Computed values

When a sheet of BiSbTe3 is calculated with rSCAN (remark: doubtful), the E_vac − E_VBM is 5.43 eV.